Calculated properties

crystal & case & theory & remark & result \\
\hline
reaction Hf(CH3O)(MeCp)(CH3)* → Hf(CH3O)(MeCp)* + CH3* on Si-terminated HfSi(210) (axes b < c < a) & - & optB88-vdW//rev-vdW-DF2 & the same calculation in rev-vdW-DF2 missed its lab check & activation barrier from the adsorbed reactant 0.94 eV \\
reaction Al(acac)Cl* → Al(acac)* + Cl* on Al/Cu-terminated θ-CuAl2(101) & acac: acetylacetonate & optB88-vdW//rev-vdW-DF2 & the same calculation in rev-vdW-DF2 missed its lab check; the top lies below the separated reactants or products & activation barrier from the adsorbed reactant 0.69 eV \\
dissociation of Al(N(CH3)2)2* into Al(N(CH3)2)* and N(CH3)2* on Al-terminated NiAl(100) & - & RPBE//rev-vdW-DF2 & - & activation barrier from the adsorbed reactant 0.95 eV \\
reaction Ru(EtCp)(dmpd)* → Ru(cyclo[C(CH2CH3)CCHCHCH])(dmpd)* + H* on Ru(10-15) precovered with 1.2 dmpd per nm² & 1.69 nm² cell, dmpd: 2,4-dimethylpentadienyl & rev-vdW-DF2 & this method missed its lab check on clean surfaces' barriers & activation barrier from the adsorbed reactant 0.25 eV; energy of the transition state relative to the gas-phase reactant -1.92 eV \\
CH2CH2NCH2* → C2H4* + CH2N* on Al-terminated Ni2Al3(10-11) & - & r2SCAN+rVV10//rev-vdW-DF2 & the same calculation in rev-vdW-DF2 missed its lab check & activation barrier from the adsorbed reactant 1.02 eV \\
reaction Ir(hfac)(CO)2* → Ir(hfac)(CO)* + CO* on Ir(111) precovered with 5.6 NH per nm² & 1.61 nm² cell, hfac: hexafluoroacetylacetonate & r2SCAN+rVV10//rev-vdW-DF2 & the same calculation in rev-vdW-DF2 missed its lab check on clean surfaces' barriers; the layer rearranges into a lower form than its reference; the layer has a lower arrangement that the search missed; the barrier may be too high, as the path starts above the reactants' lowest state; counts from the reactant's rearranged layer; the top may be too high, as its layer is in a higher form than the reactant's; the search may have missed a lower arrangement of the layer & activation barrier from the adsorbed reactant 0.83 eV \\
CHC(O)CHC(O)O(ads) → CC(O)CHC(O)O(ads) + H(ads) on the Rh(100) surface & - & optB88-vdW//rev-vdW-DF2 & the same calculation in rev-vdW-DF2 missed its lab check & activation barrier from the adsorbed reactant 0.74 eV \\
reaction Ni(CH2CHCH2)2* → Ni(CH2CHCH2)(CH2CCH2)* + H* on Si-terminated NiSi2(111) precovered with 5.2 CH3 per nm² & A = 1.15 nm² & r2SCAN+rVV10//rev-vdW-DF2 & the same calculation in rev-vdW-DF2 missed its lab check on clean surfaces' barriers; the surface itself rearranges & activation barrier from the adsorbed reactant 1.72 eV; energy of the transition state relative to the gas-phase reactant -0.19 eV \\
reaction MoH2(Cp)* → MoH2* + (Cp)* on Mo/Si-terminated tetragonal MoSi2(110) & - & optB88-vdW//rev-vdW-DF2 & the same calculation in rev-vdW-DF2 missed its lab check & activation barrier from the adsorbed reactant 1.76 eV \\
dissociation of adsorbed WO2Cl2 into adsorbed WOCl2 and O on W-covered, Si-terminated tetragonal WSi2(112) (18.5 W nm⁻²) & A = 1.24 nm² & RPBE//rev-vdW-DF2 & the surface itself rearranges; an adsorbed state may be short-lived; it may split as it lands; the barrier may be too high, as the path starts above the reactants' lowest state; the layer is metastable; only an estimate, as no saddle converged; further bonds break past the saddle & activation barrier from the adsorbed reactant 1.26 eV \\
reaction Ti(CH3CH(CH3)O)2* → Ti(CH3CH(CH2)O)(CH3CH(CH3)O)* + H* on Si/Ti-terminated Ti5Si3(0001) & - & RPBE//rev-vdW-DF2 & the program warned about an electronic state & activation barrier from the adsorbed reactant 0.85 eV \\
loss of one Cl from adsorbed SiCl2OC(CH3)(CHC(CH3)(O)) to adsorbed SiClOC(CH3)(CHC(CH3)(O)) plus adsorbed Cl on Sc/Si-terminated ScSi(010) in the c < a < b setting & - & RPBE//rev-vdW-DF2 & - & activation barrier from the adsorbed reactant 0.07 eV \\
SiH4* → SiH3* + H* (MnP-type RhSi(011), b < a < c, Si-terminated, precovered with 12.6 Si nm⁻²) & A = 1.58 nm² & r2SCAN+rVV10//rev-vdW-DF2 & the same calculation in rev-vdW-DF2 missed its lab check on clean surfaces' barriers; the search may have missed a lower arrangement of the layer & activation barrier from the adsorbed reactant 0.34 eV; reverse activation barrier from the separately adsorbed products 1.29 eV; energy of the transition state relative to the gas-phase reactant 0.08 eV \\
reaction Ni(iPr-dad)2* → Ni(CH3CH(CH3)NCHCHNC(CH3)CH3)(iPr-dad)* + H* on Ni/Si-terminated NiSi(111) precovered with 3.9 Cl per nm² & 1.54 nm² cell, iPr-dad: 1,4-diisopropyl-1,4-diazabutadiene & RPBE//rev-vdW-DF2 & includes a transfer of charge that depends on the cell, and is probably overstated; the layer rearranges into a higher form than its reference, and a lower one may exist; the search may have missed a lower arrangement of the layer; the reactant is unbound in this method, so this means little & activation barrier from the adsorbed reactant 1.39 eV \\
elementary step Al(acac)(CH3)2* → Al(CH3)2* + acac* on Mo(321) & acac: acetylacetonate & r2SCAN+rVV10//rev-vdW-DF2 & the same calculation in rev-vdW-DF2 missed its lab check & activation barrier from the adsorbed reactant 0.06 eV; energy of the transition state relative to the gas-phase reactant -4.06 eV \\
reaction Ru(C6H6)(chd)* → Ru(cyclo[CCHCHCHCHCH])(chd)* + H* on Al-terminated RuAl(100) precovered with 22.3 Ru per nm² & 1.61 nm² cell, chd: 1,3-cyclohexadiene & rev-vdW-DF2 & this method missed its lab check on clean surfaces' barriers; the surface itself rearranges; an adsorbate's ring lies on the surface, and has nearly left its metal; it may split as it lands; the barrier may be far too high, as the path may not begin at the reactant's lowest pose; the program warned about an electronic state; the search may have missed a lower arrangement of the layer; a lower path, on which other bonds change too, may exist; the barrier may be too low, as DFT didn't follow the whole path & activation barrier from the adsorbed reactant 1.53 eV \\
reaction CN* → C* + N* on Ru/Si-terminated CsCl-type RuSi(110) precovered with 14.4 Si per nm² & A = 0.97 nm² & rev-vdW-DF2 & this method missed its lab check on clean surfaces' barriers; the surface itself rearranges; an adsorbed state may be short-lived; only an estimate, as no saddle converged & activation barrier from the adsorbed reactant 1.41 eV \\
reaction Ti(N(CH3)2)2(NH2)(Cp)* → Ti(HN(CH3)2)(N(CH3)2)Cp(NH)* on N/Ti-terminated TiN(100) & - & r2SCAN+rVV10//rev-vdW-DF2 & the same calculation in rev-vdW-DF2 missed its lab check; further bonds break past the saddle & activation barrier from the adsorbed reactant 1.70 eV \\
the reaction CN* → C* + N* on Co/Si-terminated CoSi2(110) & - & r2SCAN+rVV10//rev-vdW-DF2 & the same calculation in rev-vdW-DF2 missed its lab check & activation barrier from the adsorbed reactant 1.57 eV \\
reaction Sc(MeCp)3* → Sc(cyclo[C(CH2)CHCHCHCH])(MeCp)2* + H* on Al/Sc-terminated Al3Sc(111) precovered with 3.4 C2H5 per nm² & A = 2.03 nm² & RPBE//rev-vdW-DF2 & the surface itself rearranges; the layer rearranges into a higher form than its reference, and a lower one may exist; the reactant is unbound in this method, so this means little & activation barrier from the adsorbed reactant 1.39 eV \\
reaction HCl* → Cl* + H* on Ni-terminated δ-Ni2Si(100) (axes b < a < c) precovered with 5.7 Cl per nm² & A = 1.05 nm² & RPBE//rev-vdW-DF2 & an adsorbed state may be short-lived & activation barrier from the adsorbed reactant 0.38 eV \\
surface reaction Si(CH3)2(OC(CH3)(CHC(CH3)(O)))(ads) → Si(CH3)(OC(CH3)(CHC(CH3)(O)))(ads) + CH3(ads) on Pt(111) & - & RPBE//rev-vdW-DF2 & - & activation barrier from the adsorbed reactant 0.57 eV \\
Si2H6(ads) → 2 SiH3(ads) on NbSi2(10-12) (Si-terminated) with a preadsorbed Cl coverage of 9.1 nm⁻² & A = 1.53 nm² & optB88-vdW//rev-vdW-DF2 & the same calculation in rev-vdW-DF2 missed its lab check on clean surfaces' barriers; the surface itself rearranges; the layer rearranges into a lower form than its reference; an adsorbed state may be short-lived; it may split as it lands; the layer has a lower arrangement that the search missed; counts from the reactant's rearranged layer; the top may be too high, as its layer is in a higher form than the reactant's; the search may have missed a lower arrangement of the layer; may include a further rebuilding of the surface; getting through the layer probably has a higher barrier; only an estimate, as no saddle converged & activation barrier from the adsorbed reactant 1.65 eV \\
dissociation of HCN* into CN* and H* on the Si-terminated Mo3Si(110) surface precovered with 17.7 Si atoms/nm² & A = 1.35 nm² & r2SCAN+rVV10//rev-vdW-DF2 & the same calculation in rev-vdW-DF2 missed its lab check on clean surfaces' barriers; the surface itself rearranges; the search may have missed a lower arrangement of the layer; the saddle is mainly another motion than the bond's breaking & activation barrier from the adsorbed reactant 1.44 eV; energy of the transition state relative to the gas-phase reactant -0.11 eV \\